DFT results

Formula & Case & Theory & Remark & Result \\
\hline
conversion of adsorbed CH3CH2I to adsorbed C2H5 plus adsorbed iodine on Ru(0001) covered beforehand by 1.3 hfac per nm² & 1.59 nm² cell, hfac: hexafluoroacetylacetonate & r2SCAN+rVV10//rev-vdW-DF2 & the same calculation in rev-vdW-DF2 missed its lab check on clean surfaces' barriers; further bonds break past the saddle & activation barrier from the adsorbed reactant 0.30 eV; reverse activation barrier from the separately adsorbed products 2.04 eV \\
the reaction MoBr4* → MoBr3* + Br* on Mo(110) precovered with 10.7 H per nm² & 1.12 nm² cell & rev-vdW-DF2 & this method missed its lab check on clean surfaces' barriers; it may split as it lands & activation barrier from the adsorbed reactant 0.64 eV \\
reaction Ir(MeCp)(chd)* → Ir(chd)* + (MeCp)* on Ir(211) & chd: 1,3-cyclohexadiene & RPBE//rev-vdW-DF2 & an adsorbate's ring lies on the surface, and has nearly left its metal & activation barrier from the adsorbed reactant 0.74 eV \\
dissociation of adsorbed H2 into 2 adsorbed H atoms on Rh(211) at an EtCp coverage of 2.2 nm⁻² & A = 1.78 nm² & r2SCAN+rVV10//rev-vdW-DF2 & the same calculation in rev-vdW-DF2 missed its lab check on clean surfaces' barriers; it may split as it lands; the layer rearranges into a higher form than its reference, and a lower one may exist; the search may have missed a lower arrangement of the layer; the slab's lower magnetic state isn't used; the top lies below the separated reactants or products & activation barrier from the adsorbed reactant -0.08 eV \\